Relaxed structures from a DFT study of W on Si's site at the C core of the 90° Shockley partial in SiC (F-43m)

They can include metastable forms and reference structures, such as a clean host or a free molecule. Learned potentials proposed many of the starting structures, and made any amorphous part.

The defect in the perfect supercell (C288Si287W, charge +1, net moment 1 μB), relaxed in r2SCAN:
576
Lattice="16.0065 -15.0911 0 16.0065 15.0911 0 0 0 12.3218" pbc="T T T"
C 16.006 -13.204 -0.001
Si 17.785 -12.576 0
C 12.449 -10.688 -0.001
C 17.783 -10.69 0.001
Si 14.227 -10.06 0
Si 19.56 -10.063 0.002
C 8.892 -8.173 -0.001
C 14.227 -8.174 0
C 19.558 -8.175 0.002
Si 10.671 -7.545 0
Si 16.003 -7.546 0.001
Si 21.331 -7.548 0.008
C 10.671 -5.659 0
C 16.003 -5.66 0.001
C 21.314 -5.659 0.015
Si 7.116 -5.03 0
Si 12.448 -5.031 0.001
Si 17.778 -5.03 0.003
Si 23.071 -5.019 0.044
C 7.115 -3.144 0
C 12.449 -3.145 0.001
C 17.782 -3.144 0.001
C 23.112 -3.137 0.006
Si 3.561 -2.515 0
Si 8.893 -2.517 0
Si 14.227 -2.517 0.001
Si 19.557 -2.512 0.002
Si 24.878 -2.483 0.028
C 3.558 -0.629 0
C 8.893 -0.63 0.001
C 14.228 -0.631 0.001
C 19.562 -0.628 0
C 24.892 -0.612 0.002
Si 0.004 0.002 -0.001
Si 5.337 -0.002 0
Si 10.671 -0.004 0.001
Si 16.005 -0.001 0.001
Si 21.337 0.005 0
Si 26.678 0.01 0.001
C 5.335 1.885 0.001
C 10.672 1.883 0.001
C 16.007 1.885 0
C 21.341 1.889 -0.001
Si 7.113 2.509 0.002
Si 12.452 2.507 0.001
Si 17.785 2.515 0
Si 23.118 2.521 -0.001
Si 28.457 2.519 -0.001
C 7.112 4.397 0.002
C 12.453 4.395 0.002
C 17.786 4.401 -0.001
C 23.12 4.404 -0.001
Si 8.89 5.014 0.004
Si 14.232 5.024 0.001
Si 19.564 5.032 -0.001
Si 24.899 5.033 -0.001
C 8.89 6.908 0.004
C 14.231 6.914 0
C 19.565 6.917 -0.001
Si 10.683 7.483 0.018
Si 16.013 7.544 0
Si 21.344 7.547 -0.001
C 16.014 9.431 0.001
C 21.344 9.433 -0.001
Si 12.496 10.065 0.012
Si 17.794 10.061 0
C 17.788 11.947 -0.001
Si 14.239 12.581 -0.001
C 10.722 9.371 0.074
Si 15.118 -12.575 1.54
C 15.116 -10.69 1.54
C 20.452 -10.69 1.541
Si 11.56 -10.059 1.54
Si 16.894 -10.061 1.541
C 11.559 -8.174 1.54
C 16.893 -8.175 1.542
C 22.23 -8.174 1.543
Si 8.004 -7.544 1.54
Si 13.337 -7.545 1.541
Si 18.668 -7.546 1.544
C 8.004 -5.659 1.54
C 13.337 -5.66 1.541
C 18.663 -5.66 1.546
C 24.006 -5.66 1.549
Si 9.782 -5.03 1.54
Si 15.114 -5.031 1.542
C 4.448 -3.144 1.54
C 9.782 -3.144 1.54
C 15.116 -3.145 1.541
C 20.446 -3.142 1.544
C 25.788 -3.144 1.537
Si 6.227 -2.516 1.54
Si 11.56 -2.517 1.541
Si 16.892 -2.515 1.542
Si 22.219 -2.505 1.549
Si 27.57 -2.511 1.542
C 0.89 -0.629 1.54
C 6.225 -0.629 1.541
C 11.56 -0.631 1.541
C 16.895 -0.629 1.541
C 22.227 -0.623 1.542
C 27.566 -0.629 1.538
Si 2.67 0 1.54
Si 8.004 -0.003 1.541
Si 13.339 -0.004 1.541
Si 18.671 0.002 1.541
Si 24.002 0.013 1.545
Si 29.347 0.003 1.54
C 2.668 1.887 1.54
C 8.003 1.884 1.542
C 13.34 1.883 1.541
C 18.674 1.887 1.54
C 24.007 1.893 1.54
C 29.345 1.886 1.539
Si 4.446 2.514 1.541
Si 9.782 2.507 1.542
Si 15.118 2.512 1.541
Si 20.451 2.518 1.54
Si 25.787 2.52 1.54
C 9.783 4.396 1.543
C 15.119 4.399 1.541
C 20.453 4.403 1.539
C 25.788 4.403 1.539
Si 6.222 5.027 1.543
Si 11.567 5.009 1.548
Si 16.898 5.029 1.54
Si 22.231 5.034 1.539
C 16.898 6.916 1.54
C 22.232 6.918 1.539
Si 7.999 7.539 1.547
Si 13.349 7.535 1.544
Si 18.678 7.546 1.539
C 13.355 9.426 1.548
C 18.678 9.432 1.54
Si 15.134 10.06 1.543
Si 20.457 10.062 1.54
C 15.12 11.946 1.539
Si 16.902 12.577 1.54
Si 20.433 -5.028 1.553
Si 25.779 -5.026 1.577
C 11.572 6.892 1.556
C 16.006 -13.205 3.08
Si 17.785 -12.576 3.081
C 12.449 -10.69 3.08
C 17.784 -10.69 3.081
Si 14.227 -10.06 3.081
Si 19.562 -10.062 3.082
C 8.892 -8.173 3.08
C 14.226 -8.175 3.081
C 19.562 -8.174 3.082
Si 10.67 -7.545 3.08
Si 16.003 -7.546 3.082
Si 21.337 -7.546 3.084
C 10.671 -5.659 3.081
C 16.002 -5.66 3.083
C 21.337 -5.658 3.085
Si 7.116 -5.03 3.08
Si 12.448 -5.031 3.081
Si 17.776 -5.03 3.085
Si 23.111 -5.028 3.092
C 7.115 -3.144 3.08
C 12.449 -3.145 3.081
C 17.781 -3.144 3.083
C 23.117 -3.142 3.082
C 28.457 -3.146 3.078
Si 3.561 -2.514 3.08
Si 8.893 -2.516 3.081
Si 14.226 -2.517 3.081
Si 19.556 -2.512 3.084
Si 24.893 -2.509 3.084
C 3.558 -0.628 3.08
C 8.893 -0.63 3.081
C 14.228 -0.631 3.081
C 19.56 -0.627 3.081
C 24.897 -0.626 3.078
C 30.235 -0.629 3.079
Si 0.002 0.001 3.08
Si 5.337 -0.001 3.081
Si 10.671 -0.004 3.082
Si 16.005 -0.001 3.081
Si 21.336 0.006 3.082
Si 26.677 0.004 3.079
C 5.336 1.887 3.081
C 10.672 1.883 3.082
C 16.007 1.885 3.081
C 21.34 1.89 3.08
C 26.677 1.887 3.079
Si 7.114 2.512 3.082
Si 12.452 2.506 3.083
Si 17.785 2.515 3.08
Si 23.117 2.522 3.08
Si 28.456 2.517 3.08
C 7.114 4.401 3.082
C 12.455 4.392 3.086
C 17.786 4.401 3.08
C 23.119 4.405 3.08
Si 8.892 5.024 3.083
Si 14.232 5.024 3.082
Si 19.564 5.032 3.079
Si 24.898 5.033 3.08
C 8.894 6.915 3.083
C 14.233 6.913 3.083
C 19.565 6.917 3.079
Si 10.674 7.534 3.086
Si 16.013 7.543 3.081
Si 21.344 7.548 3.079
C 10.676 9.426 3.089
C 16.014 9.43 3.081
C 21.345 9.433 3.079
Si 12.457 10.06 3.083
Si 17.793 10.061 3.08
C 17.787 11.947 3.08
Si 14.233 12.577 3.08
Si 15.118 -12.575 4.62
C 15.117 -10.69 4.621
C 20.453 -10.689 4.622
Si 11.559 -10.059 4.62
Si 16.895 -10.061 4.621
C 11.559 -8.174 4.62
C 16.894 -8.175 4.622
C 22.231 -8.174 4.623
Si 8.004 -7.544 4.62
Si 13.337 -7.546 4.621
Si 18.671 -7.546 4.622
C 8.004 -5.658 4.62
C 13.336 -5.66 4.622
C 18.671 -5.659 4.623
C 24.01 -5.659 4.625
Si 9.782 -5.03 4.621
Si 15.113 -5.031 4.622
Si 20.445 -5.028 4.624
Si 25.786 -5.029 4.621
C 4.448 -3.143 4.62
C 9.782 -3.144 4.621
C 15.115 -3.145 4.622
C 20.449 -3.142 4.622
C 25.788 -3.144 4.617
Si 6.227 -2.515 4.62
Si 11.56 -2.517 4.621
Si 16.891 -2.515 4.622
Si 22.224 -2.51 4.621
Si 27.569 -2.512 4.618
C 0.89 -0.628 4.62
C 6.226 -0.628 4.621
C 11.561 -0.631 4.622
C 16.894 -0.629 4.621
C 22.228 -0.626 4.62
C 27.567 -0.629 4.618
Si 2.67 0.001 4.62
Si 8.004 -0.002 4.621
Si 13.339 -0.005 4.622
Si 18.67 0.002 4.621
Si 24.005 0.006 4.618
Si 29.347 0.002 4.619
C 2.668 1.887 4.621
C 8.004 1.886 4.622
C 13.341 1.881 4.622
C 18.673 1.888 4.62
C 24.008 1.89 4.618
C 29.345 1.886 4.62
Si 4.446 2.514 4.621
Si 9.783 2.511 4.622
Si 15.119 2.511 4.621
Si 20.45 2.519 4.62
Si 25.787 2.519 4.619
C 9.784 4.4 4.622
C 15.121 4.399 4.621
C 20.453 4.404 4.62
C 25.788 4.403 4.62
Si 6.224 5.028 4.622
Si 11.564 5.022 4.622
Si 16.899 5.029 4.62
Si 22.23 5.035 4.619
C 11.565 6.912 4.622
C 16.9 6.915 4.62
C 22.231 6.919 4.62
Si 8.001 7.543 4.623
Si 13.345 7.541 4.621
Si 18.679 7.546 4.62
C 13.345 9.429 4.619
C 18.68 9.432 4.619
Si 15.126 10.061 4.619
Si 20.458 10.062 4.62
C 15.12 11.947 4.619
Si 16.9 12.577 4.62
Si 24.894 -2.507 6.15
C 16.007 -13.204 6.16
Si 17.786 -12.575 6.161
C 12.449 -10.689 6.16
C 17.785 -10.689 6.161
Si 14.227 -10.06 6.161
Si 19.562 -10.061 6.162
C 8.892 -8.173 6.16
C 14.227 -8.175 6.161
C 19.563 -8.174 6.163
Si 10.67 -7.545 6.161
Si 16.004 -7.546 6.161
Si 21.338 -7.546 6.162
C 10.67 -5.659 6.161
C 16.003 -5.66 6.162
C 21.339 -5.658 6.163
Si 7.116 -5.029 6.161
Si 12.448 -5.031 6.162
Si 17.778 -5.03 6.161
Si 23.113 -5.027 6.158
C 7.115 -3.143 6.161
C 12.449 -3.145 6.162
C 17.781 -3.144 6.161
C 23.118 -3.142 6.16
C 28.458 -3.144 6.159
Si 3.561 -2.514 6.16
Si 8.893 -2.516 6.161
Si 14.226 -2.517 6.162
Si 19.556 -2.512 6.16
C 3.558 -0.628 6.16
C 8.893 -0.629 6.161
C 14.228 -0.631 6.162
C 19.56 -0.627 6.16
C 24.897 -0.625 6.157
C 30.235 -0.628 6.159
Si 0.003 0.002 6.16
Si 5.337 0 6.161
Si 10.672 -0.003 6.162
Si 16.005 -0.001 6.162
Si 21.336 0.006 6.158
Si 26.677 0.005 6.157
C 5.336 1.887 6.161
C 10.672 1.885 6.162
C 16.007 1.885 6.162
C 21.34 1.89 6.159
C 26.677 1.888 6.159
Si 7.114 2.513 6.162
Si 12.452 2.508 6.161
Si 17.785 2.515 6.161
Si 23.117 2.523 6.157
Si 28.456 2.518 6.159
C 7.115 4.402 6.162
C 12.454 4.395 6.16
C 17.786 4.402 6.161
C 23.119 4.406 6.158
Si 8.893 5.026 6.162
Si 14.233 5.025 6.16
Si 19.565 5.032 6.16
Si 24.898 5.034 6.159
C 8.895 6.917 6.163
C 14.234 6.914 6.159
C 19.565 6.918 6.16
Si 10.674 7.538 6.158
Si 16.015 7.544 6.159
Si 21.344 7.548 6.16
C 10.678 9.43 6.152
C 16.018 9.431 6.155
C 21.344 9.433 6.16
Si 12.461 10.062 6.155
Si 17.795 10.062 6.158
C 17.789 11.948 6.159
Si 14.234 12.579 6.159
Si 15.118 -12.574 7.7
C 15.117 -10.689 7.701
C 20.453 -10.689 7.702
Si 11.56 -10.058 7.7
Si 16.894 -10.061 7.701
C 11.56 -8.174 7.701
C 16.894 -8.175 7.702
C 22.231 -8.173 7.704
Si 8.004 -7.544 7.7
Si 13.338 -7.545 7.701
Si 18.669 -7.546 7.701
C 8.004 -5.658 7.701
C 13.337 -5.66 7.702
C 18.667 -5.659 7.701
C 24.01 -5.659 7.704
Si 9.782 -5.03 7.701
Si 15.114 -5.031 7.702
Si 20.438 -5.027 7.696
Si 25.781 -5.023 7.665
C 4.448 -3.143 7.7
C 9.782 -3.144 7.701
C 15.116 -3.145 7.702
C 20.446 -3.142 7.7
C 25.788 -3.14 7.692
Si 6.227 -2.515 7.701
Si 11.56 -2.517 7.702
Si 16.892 -2.515 7.702
Si 22.218 -2.507 7.693
Si 27.571 -2.509 7.694
C 0.892 -0.627 7.7
C 6.226 -0.628 7.701
C 11.561 -0.63 7.702
C 16.895 -0.629 7.702
C 22.227 -0.624 7.697
C 27.566 -0.627 7.699
Si 2.671 0.001 7.7
Si 8.004 -0.002 7.702
Si 13.339 -0.004 7.702
Si 18.671 0.002 7.701
Si 24 0.018 7.688
Si 29.348 0.004 7.698
C 2.668 1.887 7.701
C 8.004 1.886 7.702
C 13.34 1.883 7.702
C 18.674 1.887 7.701
C 24.006 1.897 7.695
C 29.345 1.888 7.7
Si 4.447 2.515 7.701
Si 9.783 2.51 7.702
Si 15.119 2.512 7.702
Si 20.451 2.518 7.7
Si 25.787 2.522 7.698
C 9.784 4.4 7.702
C 15.119 4.4 7.701
C 20.453 4.403 7.7
C 25.788 4.404 7.7
Si 6.223 5.028 7.702
Si 11.567 5.015 7.698
Si 16.899 5.029 7.701
Si 22.231 5.034 7.7
C 11.572 6.904 7.693
C 16.899 6.916 7.7
C 22.232 6.919 7.7
Si 8 7.542 7.699
Si 13.353 7.54 7.697
Si 18.678 7.546 7.7
C 13.366 9.43 7.686
C 18.679 9.433 7.7
Si 15.14 10.062 7.693
Si 20.457 10.062 7.7
C 15.123 11.948 7.698
Si 16.904 12.579 7.699
C 16.007 -13.203 9.241
Si 17.786 -12.575 9.241
C 12.449 -10.688 9.241
C 17.784 -10.689 9.242
Si 14.228 -10.059 9.241
Si 19.561 -10.062 9.242
C 8.892 -8.173 9.241
C 14.227 -8.174 9.242
C 19.56 -8.175 9.243
Si 10.671 -7.545 9.241
Si 16.004 -7.546 9.242
Si 21.333 -7.549 9.24
C 10.671 -5.659 9.242
C 16.004 -5.66 9.242
C 21.324 -5.659 9.239
Si 7.116 -5.03 9.241
Si 12.448 -5.031 9.242
Si 17.778 -5.03 9.242
Si 23.084 -5.021 9.214
C 7.115 -3.144 9.241
C 12.449 -3.145 9.242
C 17.783 -3.144 9.242
C 23.111 -3.139 9.236
C 28.464 -3.139 9.238
Si 3.561 -2.514 9.241
Si 8.893 -2.516 9.242
Si 14.227 -2.517 9.242
Si 19.557 -2.512 9.241
Si 24.872 -2.473 9.197
C 3.558 -0.628 9.241
C 8.893 -0.63 9.242
C 14.228 -0.631 9.242
C 19.562 -0.628 9.241
C 24.89 -0.603 9.227
C 30.238 -0.625 9.239
Si 0.005 0.004 9.24
Si 5.337 -0.001 9.241
Si 10.672 -0.004 9.242
Si 16.005 -0.001 9.242
Si 21.337 0.005 9.239
Si 26.677 0.012 9.233
C 5.336 1.887 9.242
C 10.672 1.884 9.242
C 16.007 1.885 9.242
C 21.341 1.889 9.24
C 26.677 1.891 9.239
Si 7.114 2.511 9.242
Si 12.452 2.507 9.242
Si 17.785 2.515 9.241
Si 23.118 2.522 9.238
Si 28.457 2.52 9.239
C 7.114 4.401 9.243
C 12.453 4.395 9.241
C 17.786 4.402 9.241
C 23.12 4.405 9.24
Si 8.892 5.019 9.242
Si 14.233 5.025 9.241
Si 19.565 5.032 9.241
Si 24.899 5.034 9.24
C 8.893 6.917 9.243
C 14.232 6.915 9.241
C 19.565 6.918 9.241
Si 10.682 7.502 9.229
Si 16.014 7.544 9.24
Si 21.344 7.547 9.241
C 10.745 9.405 9.168
C 16.014 9.432 9.239
C 21.344 9.433 9.241
Si 12.513 10.07 9.223
Si 17.794 10.062 9.24
C 17.788 11.948 9.24
Si 14.243 12.584 9.238
Si 15.12 -12.573 10.781
C 15.117 -10.688 10.781
C 20.449 -10.692 10.783
Si 11.56 -10.058 10.781
Si 16.895 -10.06 10.782
C 11.56 -8.174 10.781
C 16.894 -8.175 10.783
C 22.22 -8.181 10.786
Si 8.004 -7.544 10.781
Si 13.338 -7.545 10.782
Si 18.669 -7.546 10.783
C 8.004 -5.659 10.781
C 13.338 -5.66 10.782
C 18.668 -5.66 10.784
C 23.906 -5.676 10.803
Si 9.782 -5.03 10.782
Si 15.114 -5.031 10.783
Si 20.438 -5.027 10.786
W 25.789 -5.029 10.783
C 4.448 -3.143 10.781
C 9.782 -3.144 10.782
C 15.116 -3.145 10.783
C 20.449 -3.143 10.783
C 25.769 -3.04 10.76
Si 6.227 -2.516 10.781
Si 11.56 -2.517 10.782
Si 16.892 -2.515 10.783
Si 22.221 -2.508 10.782
Si 27.599 -2.488 10.779
C 0.891 -0.628 10.781
C 6.225 -0.629 10.782
C 11.561 -0.63 10.782
C 16.895 -0.629 10.782
C 22.229 -0.626 10.78
C 27.57 -0.615 10.778
Si 2.67 0 10.781
Si 8.004 -0.003 10.782
Si 13.339 -0.004 10.782
Si 18.671 0.002 10.782
Si 24.002 0.013 10.777
Si 29.354 0.01 10.779
C 2.667 1.886 10.782
C 8.003 1.885 10.783
C 13.34 1.883 10.782
C 18.674 1.887 10.781
C 24.008 1.893 10.78
C 29.346 1.891 10.78
Si 4.445 2.512 10.782
Si 9.782 2.508 10.783
Si 15.118 2.512 10.782
Si 20.451 2.518 10.781
Si 25.787 2.521 10.78
C 9.783 4.398 10.783
C 15.119 4.4 10.782
C 20.453 4.403 10.781
C 25.788 4.404 10.78
Si 6.219 5.019 10.784
Si 11.566 5.013 10.782
Si 16.898 5.029 10.781
Si 22.231 5.034 10.78
C 11.566 6.905 10.781
C 16.898 6.916 10.781
C 22.232 6.918 10.781
Si 7.989 7.507 10.785
Si 13.349 7.538 10.781
Si 18.678 7.546 10.781
C 13.352 9.431 10.782
C 18.678 9.432 10.781
Si 15.136 10.062 10.781
Si 20.457 10.062 10.781
C 15.122 11.948 10.78
Si 16.903 12.578 10.781
C 28.456 -3.144 12.32
C 30.235 -0.628 12.32
C 26.677 1.89 12.32
